First-principles data

We ran HSE06 hybrid DFT on the (100) surface of Hg5Se2Te3 (space group I-4m2) (4.5 Å film) and found that its valence band maximum below the vacuum level is 5.54 eV.

We ran sX-LDA on the (100) surface of CsAlTe2 (space group C2/c) (11.1 Å film) and found that its valence band maximum below the vacuum level is 4.94 eV.

When the (11-20) surface of Hg2ZnSTe2 (space group P3m1) (4.4 Å film) is calculated with r2SCAN meta-GGA, the valence band maximum below the vacuum level is 5.55 eV.

We ran DFT-LDA on the Li2BaSrSb2 (11-20) surface (space group P-3m1) (9.7 Å film) and found that its valence band maximum below the vacuum level is 3.57 eV.

When the BaZn2Sb2 (11-20) surface (space group P-3m1) (9.1 Å film) is calculated with r2SCAN+D3(BJ)-ATM, the valence band maximum below the vacuum level is 3.64 eV.

We ran HISS on the In2Ga3As2Sb3 (100) surface (space group Imm2) (6.5 Å film) and found that its valence band maximum below the vacuum level is 5.07 eV.

We ran DFT-LDA on S_{Br} in a sheet of CdMn2Br6 (1 in 24) and found that its valence band maximum below the vacuum level is 6.14 eV.

We ran HSE03 on the potassium manganese trichloride (100) surface (space group P4/mbm) (3.4 Å film) (remark: not the ground state) and found that its valence band maximum below the vacuum level is 6.02 eV.